| Crystal | Symmetry | System | Method | Remark | Result |
|---|---|---|---|---|---|
| RhMoTaTi(110) | F-43m | 6.6-Å-thick slab | HSEsol+SOC | doubtful: it includes the strain energy of another functional's geometry | surface energy γ 3.1 J/m2 |
| CrHf₂Si₂ | P4/mbm | - | LDA | - | near-Fermi-level density of states (DOS, window half-width ≈ 0.4 eV) 0.545 states/eV per atom |
| CuPt(001) | I4₁/amd | 15.2-Å-thick slab | r2SCAN+SOC | - | surface energy γ 2.0 J/m2 |
| In₂CuPd₈ | - | (100) thin film, around 13 Å in thickness, indices relative to the ordered structure's axes, outermost In exchanged for Sn | PBEsol | doubtful | near-Fermi-level density of states (DOS, window half-width ≈ 0.2 eV) 0.582 states/eV per atom |
| Pd₅PtSr₄P₆ | Immm | neutral Pd monovacancy (site 3 of 3), 32-atom simulation cell, with respect to the elemental phases | r2SCAN+SOC | doubtful: it includes the strain energy of another functional's geometry | formation enthalpy 1.0 eV |
| NiRu₂Ba₃O₉ | P-3m1 | Ru-site Mn, substituted fraction x = 1/4 | r2SCAN | not the ground state | energy of substitution -1.5 eV |
| InZnCo₄Mn₂ | P4/mmm | - | HSE03 | doubtful: it includes the strain energy of another functional's geometry | ΔH_mix relative to MnCo₂Zn (Fm-3m) and MnCo₂In (Fm-3m) 8.954 meV atom⁻¹ |
| Al₃Au₂Y₃ | P-62m | Au-site Pt, 16.7% Pt doping | r2SCAN-L | - | near-Fermi-level density of states (DOS, window half-width ≈ 0.4 eV) 0.611 states/eV per atom |
| MgCo4Sn6 | I-42m | - | SevenNet-l3i5 (machine-learned potential) | without LO-TO splitting | highest-frequency Γ mode without LO–TO splitting 221 cm⁻¹ |
| Mo₃TiZr₂N₆ | P312 | N-site S, substituted fraction x = 1/18 | HSE06 | doubtful: it includes the strain energy of another functional's geometry | energy of substitution 1.0 eV |
| GaRh₆Mo | P4/mmm | - | r2SCAN | - | lattice parameter along the a axis 5.404 Å; lattice parameter c 3.805 Å; mass per unit volume 11.71 g cm⁻³; mean NN distance 2.682 Å; average nearest-neighbor distance around Rh (CN = 12) 2.698 Å |
| Cd₅Sc₆Si | Cmmm | - | r2SCAN | - | atomic volume 21 Å³ per atom |